Relaxed structures from a DFT study of the reaction O-H* + InMe2(dmp) → O-InMe(dmp)* + CH4 (first ligand exchange; dmp = 3-dimethylaminopropyl) on hydroxylated α-Al2O3(0001), with 15.3 bridging OH per nm²

They can include metastable forms, forms that only their symmetry keeps from distorting, and reference structures, such as a clean host or a free molecule. Many lattices were held, and may come from another functional. Learned potentials proposed many of the starting structures, and made any amorphous part.

A slab (49 Al, 7 C, 39 H, 1 In, 1 N and 84 O atoms), relaxed in r2SCAN+rVV10 with the first 35 atoms held:
181
Lattice="12.5758 0 0 -6.2879 10.891 0 0 0 27.5" pbc="T T F"
Al 0.001 0 6
Al 8.085 1.556 6
Al 3.594 3.112 6
Al -0.897 4.668 6
Al 7.187 6.224 6
Al 2.696 7.78 6
Al -1.796 9.335 6
O 11.002 0.59 6.137
O 1.299 1.069 6.137
O 3.871 1.453 6.137
O 6.511 2.146 6.137
O 9.383 2.625 6.137
O -0.621 3.009 6.137
O 2.019 3.702 6.137
O 4.892 4.181 6.137
O 7.464 4.565 6.137
O -2.472 5.258 6.137
O 0.401 5.737 6.137
O 2.972 6.121 6.137
O 5.612 6.814 6.137
O -4.091 7.293 6.137
O -1.519 7.677 6.137
O 1.121 8.369 6.137
O 3.994 8.848 6.137
O 6.565 9.233 6.137
O -3.37 9.925 6.137
O -0.498 10.404 6.137
O 2.074 10.788 6.137
Al 5.39 1.038 7.002
Al 0.899 2.594 7.002
Al 8.984 4.149 7.002
Al 4.492 5.705 7.002
Al 0.001 7.261 7.002
Al -4.49 8.817 7.002
Al 3.594 10.373 7.002
Al 2.695 0.52 7.279
Al 10.78 2.075 7.279
Al 6.288 3.631 7.279
Al 1.797 5.186 7.281
Al -2.695 6.74 7.279
Al 5.391 8.299 7.279
Al 0.9 9.856 7.279
O 4.279 0.065 8.282
O 6.788 0.557 8.279
O 9.599 0.93 8.275
O -0.214 1.625 8.28
O 2.298 2.116 8.276
O 5.107 2.486 8.279
O 7.866 3.177 8.277
O 10.379 3.67 8.275
O 0.614 4.049 8.282
O 3.377 4.736 8.282
O 5.888 5.226 8.274
O 8.699 5.599 8.275
O -1.112 6.29 8.281
O 1.397 6.783 8.28
O 4.206 7.154 8.278
O 6.971 7.848 8.276
O -3.091 8.337 8.277
O -0.281 8.71 8.283
O 2.478 9.401 8.279
O 4.994 9.897 8.276
O -4.77 10.268 8.277
Al 8.088 1.556 9.15
Al 7.185 6.222 9.145
Al 2.696 7.78 9.145
Al -1.796 9.332 9.148
Al 0.006 0.004 9.153
Al 3.595 3.109 9.152
Al -0.903 4.665 9.157
Al 5.388 1.035 9.61
Al 0.894 2.598 9.612
Al 8.977 4.146 9.608
Al 4.488 5.705 9.608
Al -0.003 7.26 9.605
Al -4.491 8.82 9.603
Al 3.602 10.38 9.605
O 3.821 8.744 10.448
O 8.367 0.12 10.456
O 11.191 0.482 10.464
O 1.119 0.968 10.463
O 3.872 1.676 10.464
O 6.692 2.026 10.468
O 9.188 2.513 10.451
O -0.626 3.239 10.459
O 2.207 3.591 10.461
O 4.705 4.075 10.462
O 7.456 4.785 10.458
O -2.289 5.149 10.455
O 0.209 5.651 10.486
O 2.962 6.348 10.47
O 5.8 6.703 10.451
O 8.291 7.185 10.452
O -1.522 7.891 10.471
O 1.31 8.252 10.478
O 6.574 9.465 10.455
O -3.177 9.813 10.458
O -0.675 10.286 10.471
Al 2.704 0.518 11.389
Al 10.775 2.077 11.397
Al 6.287 3.624 11.385
Al 1.795 5.186 11.387
Al -2.727 6.724 11.374
Al 5.416 8.31 11.38
Al 0.922 9.855 11.369
Al -0.014 0.032 11.724
Al 8.065 1.572 11.719
Al 3.57 3.141 11.721
Al -0.928 4.676 11.736
Al 7.143 6.24 11.712
Al 2.744 7.809 11.707
Al -1.813 9.342 11.707
O 0.634 4.251 12.538
O 4.263 7.323 12.519
O 6.939 0.417 12.603
O 9.598 1.109 12.574
O -0.425 1.543 12.623
O 2.457 2.001 12.613
O 5.108 2.658 12.569
O 7.656 3.094 12.623
O 10.503 3.554 12.562
H 8.415 3.706 12.626
O 3.161 4.678 12.608
O 6.026 5.107 12.605
H 3.919 5.289 12.638
O 8.672 5.76 12.556
O 6.777 7.772 12.609
O -2.957 8.223 12.583
H 7.54 8.376 12.627
O -0.26 8.809 12.583
O 2.289 9.321 12.605
O 5.149 9.784 12.595
O -4.756 10.44 12.56
O -2.201 10.857 12.624
H 4.836 0.588 12.65
H 0.31 2.178 12.66
O -1.405 6.178 12.653
O 1.614 6.726 12.714
H -0.8 6.922 12.735
H 0.825 7.301 12.694
H 3.031 9.952 12.658
H 7.343 0.138 13.43
H 2.851 1.726 13.445
H 6.433 4.83 13.431
H 5.509 9.482 13.433
H 9.777 1.454 13.455
H 5.277 2.92 13.475
H 10.584 3.294 13.5
H 0.861 4.393 13.462
H 8.851 6.012 13.462
H 4.427 7.431 13.458
H -2.667 7.99 13.468
H -0.144 9.138 13.482
H -4.584 10.687 13.469
H -0.82 4.695 14.619
H 1.566 3.656 14.999
H 4.712 6.085 14.966
In 1.932 6.449 15.042
H -0.454 7.903 15.196
H 0.937 9.037 15.195
H 10.552 0.627 15.367
H 8.857 1.166 15.404
H -0.28 2.23 15.361
N 10.285 2.709 15.38
H 4.378 7.787 15.391
H 8.338 3.457 15.459
H 9.607 4.691 15.528
C 4.047 6.75 15.523
C -0.413 4.367 15.582
C 1.114 4.464 15.591
C 0.558 8.083 15.576
C 9.865 1.37 15.781
C -0.925 2.957 15.869
C 9.325 3.693 15.868
H -0.821 5.071 16.317
H 1.492 4.307 16.611
H 4.168 6.52 16.587
H 0.482 8.169 16.664
H 9.846 1.256 16.879
H -0.864 2.749 16.955
H 9.261 3.703 16.97

A slab (49 Al, 7 C, 39 H, 1 In, 1 N and 84 O atoms), relaxed in r2SCAN+rVV10 with the first 35 atoms held:
181
Lattice="12.5758 0 0 -6.2879 10.891 0 0 0 27.5" pbc="T T F"
Al 0.001 0 6
Al 8.085 1.556 6
Al 3.594 3.112 6
Al -0.897 4.668 6
Al 7.187 6.224 6
Al 2.696 7.78 6
Al -1.796 9.335 6
O 11.002 0.59 6.137
O 1.299 1.069 6.137
O 3.871 1.453 6.137
O 6.511 2.146 6.137
O 9.383 2.625 6.137
O -0.621 3.009 6.137
O 2.019 3.702 6.137
O 4.892 4.181 6.137
O 7.464 4.565 6.137
O -2.472 5.258 6.137
O 0.401 5.737 6.137
O 2.972 6.121 6.137
O 5.612 6.814 6.137
O -4.091 7.293 6.137
O -1.519 7.677 6.137
O 1.121 8.369 6.137
O 3.994 8.848 6.137
O 6.565 9.233 6.137
O -3.37 9.925 6.137
O -0.498 10.404 6.137
O 2.074 10.788 6.137
Al 5.39 1.038 7.002
Al 0.899 2.594 7.002
Al 8.984 4.149 7.002
Al 4.492 5.705 7.002
Al 0.001 7.261 7.002
Al -4.49 8.817 7.002
Al 3.594 10.373 7.002
Al 2.695 0.519 7.28
Al 10.78 2.074 7.279
Al 6.29 3.63 7.278
Al 1.797 5.189 7.28
Al -2.694 6.742 7.278
Al 5.389 8.299 7.28
Al 0.9 9.854 7.279
O 4.275 0.067 8.281
O 6.787 0.559 8.277
O 9.599 0.929 8.276
O -0.213 1.622 8.278
O 2.297 2.118 8.283
O 5.107 2.489 8.282
O 7.867 3.178 8.278
O 10.379 3.67 8.272
O 0.619 4.043 8.281
O 3.38 4.732 8.281
O 5.889 5.223 8.278
O 8.698 5.599 8.275
O -1.114 6.29 8.274
O 1.4 6.782 8.279
O 4.208 7.153 8.279
O 6.972 7.846 8.278
O -3.093 8.339 8.276
O -0.283 8.711 8.276
O 2.478 9.401 8.278
O 4.992 9.893 8.276
O -4.773 10.269 8.279
Al 8.089 1.553 9.149
Al -0.901 4.666 9.146
Al 7.19 6.222 9.145
Al -1.794 9.332 9.148
Al -0.001 0.001 9.15
Al 3.595 3.112 9.151
Al 2.697 7.781 9.163
Al 5.39 1.034 9.605
Al 0.896 2.6 9.615
Al 8.982 4.145 9.606
Al 4.49 5.706 9.603
Al -0.002 7.26 9.606
Al -4.493 8.817 9.606
Al 3.59 10.369 9.609
O -0.638 3.224 10.446
O 8.358 0.115 10.461
O 11.187 0.474 10.464
O 1.115 0.969 10.469
O 3.867 1.674 10.463
O 6.694 2.029 10.464
O 9.188 2.509 10.451
O 2.218 3.601 10.487
O 4.704 4.078 10.479
O 7.466 4.788 10.462
O -2.291 5.15 10.452
O 0.201 5.625 10.452
O 2.974 6.332 10.463
O 5.803 6.699 10.455
O 8.302 7.188 10.461
O -1.522 7.898 10.456
O 1.305 8.251 10.463
O 3.797 8.74 10.46
O 6.565 9.458 10.458
O -3.186 9.81 10.467
O -0.685 10.297 10.461
Al 2.694 0.51 11.383
Al 10.774 2.068 11.395
Al 6.301 3.623 11.376
Al 1.771 5.221 11.383
Al -2.685 6.734 11.38
Al 5.382 8.3 11.366
Al 0.904 9.843 11.381
Al 12.552 0.019 11.72
Al 8.065 1.567 11.715
Al 3.58 3.106 11.716
Al -0.929 4.659 11.711
Al 7.168 6.25 11.708
Al -1.814 9.348 11.714
Al 2.643 7.761 11.754
O 0.642 4.165 12.497
O 4.24 7.323 12.53
O 6.944 0.436 12.613
H 4.84 0.58 12.639
O 9.601 1.095 12.564
O -0.43 1.529 12.629
O 2.471 1.995 12.64
H 0.301 2.169 12.645
O 5.132 2.641 12.554
O 7.669 3.099 12.624
O 10.505 3.55 12.553
H 8.434 3.705 12.616
O 6.041 5.111 12.603
H 4.088 5.199 12.569
O 8.703 5.777 12.576
O -1.3 6.192 12.621
O 1.591 6.608 12.646
H -0.515 6.774 12.623
O 6.764 7.767 12.617
O -2.924 8.209 12.615
H 7.514 8.387 12.642
O -0.272 8.877 12.552
O 2.271 9.308 12.639
O 5.141 9.773 12.605
H 3.038 9.91 12.648
O -4.765 10.433 12.564
O -2.214 10.87 12.624
O 3.282 4.651 12.698
H 7.371 0.126 13.418
H 2.919 1.659 13.423
H 0.742 4.254 13.446
H 6.451 4.821 13.423
H 4.436 7.582 13.431
H -2.484 7.917 13.419
H 5.541 9.473 13.427
H 9.789 1.398 13.454
H 5.319 2.867 13.465
H 10.536 3.361 13.512
H 8.825 6.12 13.462
H -0.112 9.133 13.46
H -4.611 10.702 13.47
In 2.388 5.876 14.417
H -0.702 4.81 14.603
H 1.509 3.381 15.04
H -0.116 7.479 15.121
H 1.172 8.713 15.131
H 8.641 1.696 15.321
H 8.388 4.039 15.342
H 4.866 6.789 15.268
H 3.7 8.137 15.288
N 10.228 3.061 15.393
H -2.781 5.113 15.439
H 10.263 0.966 15.473
H -0.425 2.326 15.512
C 1.233 4.338 15.506
C 3.839 7.075 15.516
C -0.292 4.474 15.563
C 0.35 8.277 15.705
C 9.625 1.797 15.791
C 9.375 4.17 15.796
C -0.988 3.165 15.937
H -0.398 9.042 15.925
H -0.56 5.262 16.276
H 1.653 4.308 16.518
H 3.698 6.939 16.59
H 0.736 7.875 16.642
H 9.493 1.724 16.886
H 9.258 4.229 16.893
H -0.997 3.032 17.037

A slab (49 Al, 7 C, 39 H, 1 In, 1 N and 84 O atoms), relaxed in r2SCAN+rVV10 with the first 35 atoms held:
181
Lattice="12.5758 0 0 -6.2879 10.891 0 0 0 27.5" pbc="T T F"
Al 0.001 0 6
Al 8.085 1.556 6
Al 3.594 3.112 6
Al -0.897 4.668 6
Al 7.187 6.224 6
Al 2.696 7.78 6
Al -1.796 9.335 6
O 11.002 0.59 6.137
O 1.299 1.069 6.137
O 3.871 1.453 6.137
O 6.511 2.146 6.137
O 9.383 2.625 6.137
O -0.621 3.009 6.137
O 2.019 3.702 6.137
O 4.892 4.181 6.137
O 7.464 4.565 6.137
O -2.472 5.258 6.137
O 0.401 5.737 6.137
O 2.972 6.121 6.137
O 5.612 6.814 6.137
O -4.091 7.293 6.137
O -1.519 7.677 6.137
O 1.121 8.369 6.137
O 3.994 8.848 6.137
O 6.565 9.233 6.137
O -3.37 9.925 6.137
O -0.498 10.404 6.137
O 2.074 10.788 6.137
Al 5.39 1.038 7.002
Al 0.899 2.594 7.002
Al 8.984 4.149 7.002
Al 4.492 5.705 7.002
Al 0.001 7.261 7.002
Al -4.49 8.817 7.002
Al 3.594 10.373 7.002
Al 2.695 0.52 7.279
Al 10.78 2.075 7.279
Al 6.289 3.631 7.279
Al 1.797 5.186 7.28
Al -2.695 6.741 7.279
Al 5.391 8.299 7.279
Al 0.899 9.856 7.279
O 4.279 0.065 8.282
O 6.788 0.557 8.279
O 9.599 0.93 8.275
O -0.214 1.625 8.279
O 2.297 2.116 8.275
O 5.107 2.486 8.278
O 7.866 3.177 8.277
O 10.379 3.671 8.274
O 0.615 4.049 8.282
O 3.377 4.736 8.282
O 5.887 5.226 8.274
O 8.699 5.599 8.276
O -1.112 6.29 8.282
O 1.397 6.783 8.28
O 4.206 7.154 8.278
O 6.971 7.847 8.276
O -3.091 8.337 8.277
O -0.282 8.71 8.282
O 2.478 9.401 8.279
O 4.994 9.896 8.275
O -4.77 10.268 8.276
Al 7.185 6.221 9.146
Al 2.695 7.78 9.144
Al -1.796 9.333 9.148
Al 0.007 0.003 9.151
Al 8.088 1.557 9.15
Al 3.595 3.109 9.152
Al -0.902 4.665 9.157
Al 5.388 1.036 9.611
Al 0.895 2.597 9.612
Al 8.977 4.146 9.608
Al 4.488 5.704 9.608
Al -0.004 7.261 9.604
Al -4.491 8.819 9.604
Al 3.601 10.38 9.603
O 3.821 8.744 10.448
O 8.367 0.121 10.456
O 11.191 0.48 10.463
O 1.12 0.966 10.462
O 3.872 1.676 10.465
O 6.693 2.026 10.469
O 9.189 2.514 10.45
O -0.625 3.239 10.459
O 2.207 3.592 10.461
O 4.705 4.075 10.462
O 7.455 4.786 10.457
O -2.289 5.146 10.457
O 0.208 5.651 10.487
O 2.961 6.349 10.47
O 5.8 6.703 10.451
O 8.291 7.184 10.452
O -1.523 7.89 10.471
O 1.31 8.253 10.476
O 6.573 9.463 10.455
O -3.178 9.813 10.46
O -0.676 10.287 10.471
Al 2.704 0.518 11.391
Al 10.776 2.076 11.393
Al 6.287 3.624 11.387
Al 1.794 5.186 11.387
Al -2.726 6.723 11.375
Al 5.415 8.308 11.378
Al 0.922 9.857 11.368
Al -0.014 0.029 11.721
Al 8.066 1.573 11.72
Al 3.57 3.144 11.721
Al -0.927 4.676 11.737
Al 7.144 6.239 11.713
Al 2.744 7.81 11.706
Al -1.813 9.341 11.708
O 0.634 4.253 12.542
O 4.261 7.321 12.52
O 6.939 0.417 12.601
O 9.6 1.111 12.574
O -0.421 1.544 12.615
O 2.458 2.002 12.612
O 5.107 2.66 12.57
O 7.656 3.093 12.624
O 10.508 3.55 12.571
H 8.416 3.704 12.633
O 3.158 4.681 12.606
O 6.027 5.107 12.604
H 3.913 5.296 12.641
O 8.674 5.758 12.554
O 6.777 7.772 12.609
O -2.958 8.223 12.582
H 7.54 8.375 12.628
O -0.258 8.808 12.578
O 2.29 9.321 12.606
O 5.149 9.782 12.597
O -4.759 10.442 12.564
O -2.2 10.856 12.626
H 4.837 0.586 12.654
H 0.316 2.176 12.65
O -1.408 6.174 12.656
O 1.598 6.736 12.708
H 0.811 7.314 12.653
H 3.032 9.951 12.661
H -0.804 6.916 12.756
H 7.34 0.142 13.431
H 2.852 1.727 13.445
H 6.431 4.832 13.432
H 5.518 9.469 13.427
H 9.783 1.463 13.452
H 5.271 2.93 13.475
H 10.646 3.262 13.492
H 0.857 4.412 13.463
H 8.87 5.992 13.462
H 4.413 7.455 13.458
H -2.684 7.994 13.474
H -0.144 9.124 13.482
H -4.606 10.704 13.473
H -0.831 4.639 14.654
H 1.633 3.734 14.977
H 4.635 6.296 15.048
In 1.839 6.532 15.041
H 10.903 0.464 15.166
H -0.617 7.892 15.166
H -0.097 2.196 15.261
H 4.2 8.006 15.35
H 0.723 9.08 15.254
H 9.176 0.811 15.394
N 10.441 2.496 15.384
C 3.924 6.963 15.545
H 8.438 3.041 15.621
C -0.383 4.3 15.595
C 1.135 4.503 15.584
C 0.379 8.09 15.575
C 10.188 1.094 15.703
H 9.585 4.385 15.714
C -0.775 2.843 15.829
C 9.421 3.342 15.993
H -0.825 4.94 16.369
H 1.537 4.359 16.597
H 4.036 6.807 16.623
H 0.276 8.127 16.665
H 10.279 0.896 16.785
H -0.65 2.589 16.9
H 9.422 3.27 17.095

A slab (49 Al, 7 C, 39 H, 1 In, 1 N and 84 O atoms), relaxed in r2SCAN+rVV10 with the first 35 atoms held:
181
Lattice="12.5758 0 0 -6.2879 10.891 0 0 0 27.5" pbc="T T F"
Al 0.001 0 6
Al 8.085 1.556 6
Al 3.594 3.112 6
Al -0.897 4.668 6
Al 7.187 6.224 6
Al 2.696 7.78 6
Al -1.796 9.335 6
O 11.002 0.59 6.137
O 1.299 1.069 6.137
O 3.871 1.453 6.137
O 6.511 2.146 6.137
O 9.383 2.625 6.137
O -0.621 3.009 6.137
O 2.019 3.702 6.137
O 4.892 4.181 6.137
O 7.464 4.565 6.137
O -2.472 5.258 6.137
O 0.401 5.737 6.137
O 2.972 6.121 6.137
O 5.612 6.814 6.137
O -4.091 7.293 6.137
O -1.519 7.677 6.137
O 1.121 8.369 6.137
O 3.994 8.848 6.137
O 6.565 9.233 6.137
O -3.37 9.925 6.137
O -0.498 10.404 6.137
O 2.074 10.788 6.137
Al 5.39 1.038 7.002
Al 0.899 2.594 7.002
Al 8.984 4.149 7.002
Al 4.492 5.705 7.002
Al 0.001 7.261 7.002
Al -4.49 8.817 7.002
Al 3.594 10.373 7.002
Al 2.695 0.52 7.279
Al 10.781 2.075 7.279
Al 6.288 3.631 7.28
Al 1.797 5.186 7.28
Al -2.695 6.741 7.278
Al 5.391 8.299 7.278
Al 0.9 9.856 7.279
O 4.279 0.066 8.282
O 6.788 0.557 8.28
O 9.599 0.932 8.276
O -0.213 1.625 8.278
O 2.298 2.116 8.275
O 5.108 2.487 8.279
O 7.868 3.176 8.28
O 10.378 3.67 8.275
O 0.615 4.048 8.28
O 3.377 4.735 8.281
O 5.888 5.225 8.274
O 8.698 5.598 8.275
O -1.114 6.29 8.281
O 1.397 6.783 8.278
O 4.206 7.154 8.277
O 6.971 7.848 8.275
O -3.091 8.337 8.276
O -0.282 8.71 8.282
O 2.479 9.402 8.279
O 4.994 9.897 8.275
O -4.771 10.268 8.276
Al 7.185 6.222 9.145
Al 2.695 7.78 9.144
Al -1.797 9.333 9.148
Al 0.006 0.004 9.152
Al 8.089 1.555 9.152
Al 3.594 3.109 9.152
Al -0.902 4.664 9.154
Al 5.389 1.036 9.611
Al 0.894 2.597 9.612
Al 8.976 4.145 9.609
Al 4.488 5.704 9.607
Al -0.004 7.261 9.603
Al -4.491 8.821 9.603
Al 3.603 10.38 9.605
O 5.8 6.702 10.45
O 3.821 8.743 10.447
O 8.366 0.121 10.453
O 11.194 0.482 10.462
O 1.12 0.966 10.462
O 3.872 1.677 10.465
O 6.695 2.027 10.471
O 9.195 2.518 10.466
O -0.629 3.239 10.455
O 2.206 3.593 10.46
O 4.705 4.075 10.464
O 7.456 4.785 10.46
O -2.295 5.146 10.46
O 0.206 5.65 10.478
O 2.962 6.346 10.466
O 8.291 7.186 10.451
O -1.523 7.893 10.47
O 1.31 8.251 10.475
O 6.573 9.462 10.455
O -3.178 9.814 10.46
O -0.674 10.288 10.472
Al 2.704 0.518 11.393
Al 10.785 2.079 11.407
Al 6.288 3.623 11.389
Al 1.789 5.186 11.387
Al -2.728 6.728 11.374
Al 5.415 8.307 11.381
Al 0.923 9.854 11.369
Al -0.014 0.025 11.72
Al 8.068 1.571 11.721
Al 3.569 3.141 11.72
Al -0.934 4.686 11.726
Al 7.143 6.239 11.71
Al 2.744 7.806 11.703
Al -1.813 9.345 11.709
O 0.62 4.262 12.533
O 4.262 7.319 12.518
O 6.943 0.417 12.603
O 9.606 1.089 12.558
O -0.418 1.536 12.623
O 2.448 2.006 12.604
O 5.107 2.658 12.57
O 7.661 3.091 12.629
O -2.035 3.55 12.613
H 8.418 3.706 12.641
O 3.163 4.68 12.61
O 6.028 5.105 12.604
H 3.924 5.289 12.628
O 8.672 5.764 12.561
O -1.405 6.187 12.643
O 6.776 7.77 12.61
O -2.958 8.227 12.585
H 7.536 8.377 12.63
O -0.259 8.809 12.585
O 2.287 9.316 12.602
O 5.145 9.781 12.591
O -4.759 10.44 12.563
O -2.202 10.859 12.625
H 4.83 0.595 12.656
H 0.326 2.16 12.66
O 1.62 6.712 12.696
H -0.8 6.931 12.724
H 0.829 7.283 12.709
H 3.032 9.944 12.65
H 7.341 0.143 13.435
H 6.428 4.834 13.435
H 5.493 9.483 13.436
H 9.796 1.354 13.46
H 2.804 1.757 13.461
H 5.264 2.929 13.476
H -1.686 3.365 13.506
H 0.793 4.366 13.476
H 8.838 6.065 13.454
H 4.417 7.43 13.458
H -2.665 7.995 13.469
H -0.146 9.134 13.484
H -4.604 10.695 13.473
H 1.101 3.41 14.791
H 9.129 2.623 14.881
H 9.598 4.859 15.007
H 4.75 6.149 15.003
In 1.944 6.207 14.969
H -0.531 7.544 15.022
H 0.805 8.695 15.317
H 4.217 7.815 15.372
H 10.31 1.403 15.46
C 3.995 6.751 15.517
C 0.419 7.694 15.543
C 9.89 2.4 15.637
N -1.621 3.393 15.579
C 1.461 4.108 15.553
H -1.432 5.489 15.584
H 2.453 3.724 15.824
C -2.191 4.724 15.753
H -0.252 2.078 16.416
H 9.39 2.382 16.623
C -0.643 3.08 16.632
H 4.1 6.559 16.59
H 0.215 7.658 16.618
C 0.517 4.057 16.768
H -2.628 4.863 16.759
H 0.109 5.045 17.022
H -1.173 3.022 17.604
H 1.07 3.748 17.662

A slab (49 Al, 7 C, 39 H, 1 In, 1 N and 84 O atoms), relaxed in r2SCAN+rVV10 with the first 35 atoms held:
181
Lattice="12.5758 0 0 -6.2879 10.891 0 0 0 27.5" pbc="T T F"
Al 0.001 0 6
Al 8.085 1.556 6
Al 3.594 3.112 6
Al -0.897 4.668 6
Al 7.187 6.224 6
Al 2.696 7.78 6
Al -1.796 9.335 6
O 11.002 0.59 6.137
O 1.299 1.069 6.137
O 3.871 1.453 6.137
O 6.511 2.146 6.137
O 9.383 2.625 6.137
O -0.621 3.009 6.137
O 2.019 3.702 6.137
O 4.892 4.181 6.137
O 7.464 4.565 6.137
O -2.472 5.258 6.137
O 0.401 5.737 6.137
O 2.972 6.121 6.137
O 5.612 6.814 6.137
O -4.091 7.293 6.137
O -1.519 7.677 6.137
O 1.121 8.369 6.137
O 3.994 8.848 6.137
O 6.565 9.233 6.137
O -3.37 9.925 6.137
O -0.498 10.404 6.137
O 2.074 10.788 6.137
Al 5.39 1.038 7.002
Al 0.899 2.594 7.002
Al 8.984 4.149 7.002
Al 4.492 5.705 7.002
Al 0.001 7.261 7.002
Al -4.49 8.817 7.002
Al 3.594 10.373 7.002
Al 2.695 0.52 7.28
Al 10.781 2.075 7.28
Al 6.289 3.631 7.279
Al 1.798 5.187 7.28
Al -2.695 6.741 7.278
Al 5.391 8.299 7.28
Al 0.9 9.855 7.279
O 4.278 0.066 8.282
O 6.787 0.556 8.278
O 9.6 0.931 8.276
O -0.213 1.626 8.28
O 2.296 2.12 8.28
O 5.108 2.487 8.279
O 7.869 3.176 8.278
O 10.38 3.67 8.275
O 0.617 4.047 8.281
O 3.377 4.733 8.278
O 5.887 5.224 8.275
O 8.698 5.598 8.275
O -1.116 6.292 8.278
O 1.397 6.782 8.278
O 4.206 7.153 8.277
O 6.971 7.848 8.276
O -3.093 8.337 8.277
O -0.285 8.711 8.28
O 2.48 9.4 8.278
O 4.994 9.896 8.277
O -4.772 10.269 8.277
Al 8.088 1.552 9.149
Al 3.595 3.113 9.148
Al -0.901 4.667 9.148
Al 7.184 6.222 9.147
Al -1.798 9.333 9.148
Al 0.006 0.005 9.154
Al 2.696 7.778 9.152
Al 5.389 1.034 9.609
Al 0.899 2.602 9.616
Al 8.975 4.146 9.606
Al 4.489 5.706 9.606
Al -0.003 7.264 9.602
Al -4.495 8.82 9.605
Al 3.601 10.372 9.606
O 8.368 0.12 10.455
O 11.19 0.481 10.465
O 1.116 0.967 10.465
O 3.864 1.674 10.456
O 6.7 2.026 10.458
O 9.197 2.518 10.462
O -0.623 3.24 10.46
O 2.207 3.607 10.482
O 4.699 4.076 10.468
O 7.455 4.784 10.455
O -2.294 5.143 10.457
O 0.199 5.645 10.465
O 2.972 6.331 10.468
O 5.802 6.702 10.451
O 8.29 7.184 10.452
O -1.523 7.894 10.471
O 1.309 8.256 10.461
O 3.817 8.738 10.454
O 6.57 9.463 10.459
O -3.18 9.813 10.459
O -0.677 10.288 10.474
Al 2.698 0.516 11.394
Al 10.781 2.077 11.388
Al 6.294 3.623 11.383
Al 1.772 5.208 11.404
Al -2.73 6.727 11.372
Al 5.41 8.304 11.389
Al 0.924 9.846 11.366
Al 12.558 0.026 11.727
Al 8.063 1.57 11.717
Al 3.581 3.119 11.709
Al -0.925 4.693 11.713
Al 7.144 6.237 11.717
Al 2.728 7.79 11.721
Al -1.817 9.345 11.709
O 5.128 2.641 12.527
O 8.678 5.754 12.55
O 4.264 7.316 12.523
O 6.944 0.414 12.604
H 4.821 0.599 12.65
O 9.603 1.102 12.566
O -0.423 1.552 12.619
O 2.439 2.012 12.59
O 7.656 3.088 12.621
O -2.044 3.56 12.605
O 0.616 4.259 12.568
O 6.019 5.103 12.593
H 3.959 5.282 12.619
O -1.394 6.194 12.635
O 1.648 6.665 12.637
O 6.777 7.768 12.613
O -2.965 8.226 12.581
H 7.542 8.369 12.632
O -0.271 8.817 12.6
O 2.279 9.312 12.605
O 5.142 9.785 12.598
O -4.76 10.443 12.563
O -2.209 10.86 12.626
H 0.328 2.172 12.654
H 8.409 3.705 12.65
O 3.208 4.652 12.678
H -0.799 6.95 12.692
H 3.033 9.928 12.65
H 0.846 7.173 12.795
H 7.366 0.142 13.425
H -1.646 3.295 13.44
H 6.366 4.831 13.447
H 5.477 9.483 13.447
H 9.772 1.362 13.472
H 2.73 1.795 13.481
H 5.313 2.794 13.455
H 0.72 4.581 13.473
H 8.876 5.961 13.463
H 4.401 7.402 13.469
H -2.678 7.977 13.462
H -0.155 9.211 13.47
H -4.57 10.65 13.478
H 4.111 2.025 14.722
H 0.379 0.742 15.033
In 2.945 4.617 15.039
H 0.428 5.865 15.018
H 5.14 6.392 15.018
H 0.177 4.115 15.347
H 3.623 7.304 15.297
C 4.082 2.765 15.532
C 0.833 4.975 15.509
C 4.17 6.381 15.527
H 5.115 3.136 15.626
H 2.572 0.544 15.748
H -0.771 1.657 16.003
C 0.152 1.069 16.052
N 1.227 1.894 16.569
H 0.834 5.172 16.586
H 4.374 6.392 16.603
H -0.046 0.179 16.681
C 2.47 1.14 16.667
C 3.718 2.003 16.809
H 4.536 1.321 17.084
H 2.416 0.412 17.504
H 3.611 2.681 17.665
H -0.07 3.038 17.744
C 0.848 2.456 17.853
H 1.625 3.126 18.225
H 0.675 1.671 18.616
